First-principles data

α-cristobalite SiO<sub>2</sub>(101) surface with 4.9 single silanol groups per nm², gain peak (mostly the antisymmetric C-H stretch of CH3 bonded to O) in the infrared difference spectrum (after less before, reacting groups only, field normal to the surface, 20 cm-1 line width) of the step O-H* + Hf(OMe)4 → O-Hf(OMe)3* + MeOH, 1.6 nm² supercell / r2SCAN+rVV10 (remark: such values missed their lab check in r2SCAN+rVV10; the product may have lower forms) / harmonic vibrational wavenumber ν̃ 3060 cm-1
hydroxylated α-Al<sub>2</sub>O<sub>3</sub>(0001) surface with 15.3 bridging OH groups per nm², band of the umbrella of CH3 bonded to O (3 modes per cell) at the reacting site after the step O-H* + Hf(OMe)4 → O-Hf(OMe)3* + MeOH, 1.4 nm² supercell / DFT (PBEsol) (remark: such values missed their lab check in r2SCAN+rVV10; the product may have lower forms) / intensity-weighted average harmonic wavenumber 1393 cm-1